Computed values

We ran r2SCAN on ScY [Pnma] and found that its plasma energy is 2.67 eV, its r.m.s. Fermi speed is 3.03 ×10⁵ m/s, its product of resistivity and mean free path is 21.8 ×10⁻¹⁶ Ω m², its ωp,min is 2.29 eV, its highest plasma frequency ωp in any direction is 3.30 eV and its product of bulk resistivity and mean free path (ρ0λ) along the optimal axis is 14.5 ×10⁻¹⁶ Ω m².

We ran r2SCAN on Zr4NSe5 [C2/m] and found that its plasma energy is 2.20 eV, its r.m.s. Fermi speed is 3.56 ×10⁵ m/s, its product of resistivity and mean free path is 39.3 ×10⁻¹⁶ Ω m², its ωp,min is 0.99 eV, its highest plasma frequency ωp in any direction is 3.41 eV and its product of bulk resistivity and mean free path (ρ0λ) along the optimal axis is 17.1 ×10⁻¹⁶ Ω m².

When IrRh3Ca2 [P6_3/mmc] is calculated with r2SCAN, the plasma energy is 4.43 eV, the r.m.s. Fermi speed is 4.65 ×10⁵ m/s, the product of resistivity and mean free path is 12.2 ×10⁻¹⁶ Ω m², the ωp,min is 3.86 eV, the highest plasma frequency ωp in any direction is 4.69 eV and the product of bulk resistivity and mean free path (ρ0λ) along the optimal axis is 11.3 ×10⁻¹⁶ Ω m².

We ran r2SCAN on Y3Pd2Cu [P21/m] and found that its plasma energy is 2.89 eV, its r.m.s. Fermi speed is 3.11 ×10⁵ m/s, its product of resistivity and mean free path is 19.8 ×10⁻¹⁶ Ω m², its ωp,min is 2.48 eV, its highest plasma frequency ωp in any direction is 3.35 eV and its product of bulk resistivity and mean free path (ρ0λ) along the optimal axis is 15.2 ×10⁻¹⁶ Ω m².

We ran r2SCAN on Mo2Ho2C3 [C2/m] and found that its plasma energy is 2.60 eV, its r.m.s. Fermi speed is 3.11 ×10⁵ m/s, its product of resistivity and mean free path is 25.8 ×10⁻¹⁶ Ω m², its ωp,min is 2.06 eV, its highest plasma frequency ωp in any direction is 3.10 eV and its product of bulk resistivity and mean free path (ρ0λ) along the optimal axis is 18.0 ×10⁻¹⁶ Ω m².

We ran r2SCAN on AlPt2Pd6 [P4_2/mnm] and found that its plasma energy is 4.83 eV, its r.m.s. Fermi speed is 3.41 ×10⁵ m/s, its product of resistivity and mean free path is 8.93 ×10⁻¹⁶ Ω m², its ωp,min is 4.69 eV, its highest plasma frequency ωp in any direction is 4.90 eV and its product of bulk resistivity and mean free path (ρ0λ) along the optimal axis is 8.49 ×10⁻¹⁶ Ω m².

When Cu2K3Br7 [I4/mmm] is calculated with r²SCAN+U+rVV10, the plasma energy is 2.33 eV, the r.m.s. Fermi speed is 5.27 ×10⁵ m/s, the product of resistivity and mean free path is 48.4 ×10⁻¹⁶ Ω m², the ωp,min is 0.37 eV, the highest plasma frequency ωp in any direction is 2.84 eV and the product of bulk resistivity and mean free path (ρ0λ) along the optimal axis is 32.6 ×10⁻¹⁶ Ω m².

We ran r2SCAN on AlGaMo6 [Pm-3] and found that its plasma energy is 4.22 eV, its r.m.s. Fermi speed is 4.68 ×10⁵ m/s and its product of resistivity and mean free path is 13.8 ×10⁻¹⁶ Ω m².

When YPtZn2Ga [Imm2] is calculated with r2SCAN, the plasma energy is 5.97 eV, the r.m.s. Fermi speed is 7.28 ×10⁵ m/s, the product of resistivity and mean free path is 10.4 ×10⁻¹⁶ Ω m², the ωp,min is 5.32 eV, the highest plasma frequency ωp in any direction is 6.56 eV and the product of bulk resistivity and mean free path (ρ0λ) along the optimal axis is 8.71 ×10⁻¹⁶ Ω m².

When AgNiTe4 [P2/m] is calculated with r²SCAN+rVV10, the plasma energy is 4.52 eV, the r.m.s. Fermi speed is 6.21 ×10⁵ m/s, the product of resistivity and mean free path is 16.0 ×10⁻¹⁶ Ω m², the ωp,min is 3.56 eV, the highest plasma frequency ωp in any direction is 5.04 eV and the product of bulk resistivity and mean free path (ρ0λ) along the optimal axis is 13.0 ×10⁻¹⁶ Ω m².

We ran r2SCAN on Y3SiS2 [P-3m1] and found that its plasma energy is 3.89 eV, its r.m.s. Fermi speed is 6.65 ×10⁵ m/s, its product of resistivity and mean free path is 22.0 ×10⁻¹⁶ Ω m², its ωp,min is 3.65 eV, its highest plasma frequency ωp in any direction is 4.00 eV and its product of bulk resistivity and mean free path (ρ0λ) along the optimal axis is 20.9 ×10⁻¹⁶ Ω m².

When YCa3Se4 [Cmmm] is calculated with r²SCAN+rVV10, the plasma energy is 3.43 eV, the r.m.s. Fermi speed is 6.85 ×10⁵ m/s, the product of resistivity and mean free path is 29.0 ×10⁻¹⁶ Ω m², the ωp,min is 3.21 eV, the highest plasma frequency ωp in any direction is 3.68 eV and the product of bulk resistivity and mean free path (ρ0λ) along the optimal axis is 26.1 ×10⁻¹⁶ Ω m².

We ran r2SCAN on Ga4Ag2Sr3 [C2/m] and found that its plasma energy is 3.57 eV, its r.m.s. Fermi speed is 5.10 ×10⁵ m/s, its product of resistivity and mean free path is 21.7 ×10⁻¹⁶ Ω m², its ωp,min is 2.59 eV, its highest plasma frequency ωp in any direction is 4.27 eV and its product of bulk resistivity and mean free path (ρ0λ) along the optimal axis is 15.6 ×10⁻¹⁶ Ω m².

When PuCe2La3N6 [C2/m] is calculated with r2SCAN, the plasma energy is 2.64 eV, the r.m.s. Fermi speed is 2.92 ×10⁵ m/s, the product of resistivity and mean free path is 27.0 ×10⁻¹⁶ Ω m², the ωp,min is 2.34 eV, the highest plasma frequency ωp in any direction is 2.81 eV and the product of bulk resistivity and mean free path (ρ0λ) along the optimal axis is 22.2 ×10⁻¹⁶ Ω m².

When Ba2Au4InSi3 [P-4m2] is calculated with r2SCAN, the plasma energy is 4.93 eV, the r.m.s. Fermi speed is 7.03 ×10⁵ m/s, the product of resistivity and mean free path is 14.6 ×10⁻¹⁶ Ω m², the ωp,min is 4.28 eV, the highest plasma frequency ωp in any direction is 5.22 eV and the product of bulk resistivity and mean free path (ρ0λ) along the optimal axis is 12.8 ×10⁻¹⁶ Ω m².

We ran r2SCAN on NiMnSrP2 [I-4m2] and found that its plasma energy is 3.45 eV, its r.m.s. Fermi speed is 4.90 ×10⁵ m/s, its product of resistivity and mean free path is 21.0 ×10⁻¹⁶ Ω m², its ωp,min is 2.90 eV, its highest plasma frequency ωp in any direction is 3.70 eV and its product of bulk resistivity and mean free path (ρ0λ) along the optimal axis is 17.6 ×10⁻¹⁶ Ω m².